Calculated properties

Task: estimate the DFT-r2SCAN result for a 2D sheet of BiInSeTe2.
Answer: electron affinity (EA) 4.95 eV

Task: estimate the DFT (LDA) result for a sheet of WMoSe4 (on the lattice of WMoS4).
Answer: electron affinity (EA) 4.00 eV